Compound; Symmetry; Theory; Formation energy per atom [eV per atom]
HfZrTi2N4; I-4m2; r2SCAN; -1.9